Within PBEsol, inverse perovskite LiBaF$_3$ (remark: without LO-TO splitting) is found to have an ω$_{max}$(Γ) of 381 cm⁻¹.